r²SCAN+rVV10 gives C12H12CdO6 (C2221) a C44 of 3.0 GPa, a C55 of 15.9 GPa and a C66 of 2.1 GPa.
r²SCAN gives K4Na2Pd(HIO6)2·8H2O (P-1) a C11 of 45.5 GPa, a C12 of 31.9 GPa, a C13 of 20.8 GPa, a C22 of 51.6 GPa, a C23 of 28.3 GPa and a C33 of 71.3 GPa.
r²SCAN gives Sr3Ga4Ge4 (C2/m) a C46 of -7.6 GPa.
r²SCAN gives Ca4MgAl2Si3O14 (P1) a C24 of -1.7 GPa, a C25 of 2.8 GPa, a C26 of -4.2 GPa, a C34 of -1.2 GPa, a C35 of 3.8 GPa and a C36 of -0.4 GPa.
r²SCAN+rVV10 predicts that C30H24CoN8O10 (P-1) has a C11 of 47.4 GPa, a C12 of 40.5 GPa, a C13 of 26.5 GPa, a C22 of 81.6 GPa, a C23 of 25.3 GPa and a C33 of 38.3 GPa.
r²SCAN+rVV10 gives La2AgBi (P4/mmm) a C11 of 78.8 GPa, a C12 of 44.0 GPa, a C13 of 43.7 GPa, a C33 of 90.9 GPa, a C44 of 29.7 GPa and a C66 of 14.7 GPa.
r²SCAN predicts that PdPtGa2 (P21) has a C46 of 3.4 GPa.
r²SCAN predicts that YNb3(PO4)6 (R3) has a C11 of 124 GPa, a C12 of 30.3 GPa, a C13 of 40.1 GPa, a C33 of 62.2 GPa, a C44 of 48.1 GPa and a C14 of -13.6 GPa.
r²SCAN+rVV10 predicts that C12H12AgN3O5 (P-1) has a C24 of -0.9 GPa, a C25 of -0.2 GPa, a C26 of 2.1 GPa, a C34 of 4.9 GPa, a C35 of -2.9 GPa and a C36 of -6.3 GPa.
r²SCAN predicts that Ba2PdAuIn4 (Amm2) has a C44 of 16.6 GPa, a C55 of 14.2 GPa and a C66 of 37.6 GPa.
r²SCAN gives Sc4InAlN2 (P-6m2) a C11 of 222 GPa, a C12 of 61.0 GPa, a C13 of 51.0 GPa, a C33 of 227 GPa and a C44 of 73.9 GPa.
r²SCAN predicts that Ba4AuIn3 (P4/mmm) has a C11 of 39.9 GPa, a C12 of 17.9 GPa, a C13 of 18.9 GPa, a C33 of 36.6 GPa, a C44 of 16.0 GPa and a C66 of 22.2 GPa.
r²SCAN+rVV10 predicts that C4H6Ag2Mo4N6O13 (P-1) has a C11 of 63.9 GPa, a C12 of 24.5 GPa, a C13 of 34.8 GPa, a C22 of 76.0 GPa, a C23 of 32.5 GPa and a C33 of 72.7 GPa.
r²SCAN gives Y4GaSe2S (P2/m) a C11 of 134 GPa, a C12 of 44.6 GPa, a C13 of 47.1 GPa, a C22 of 116 GPa, a C23 of 59.5 GPa and a C33 of 124 GPa.
r²SCAN predicts that CaMgPtGa (Cmc21) has a C44 of 26.3 GPa, a C55 of 53.1 GPa and a C66 of 29.4 GPa.
r²SCAN predicts that Sc2Mo2C3 (C2/m) has a C44 of 128 GPa, a C55 of 110 GPa, a C66 of 130 GPa, a C15 of 66.3 GPa, a C25 of 20.6 GPa and a C35 of 58.7 GPa.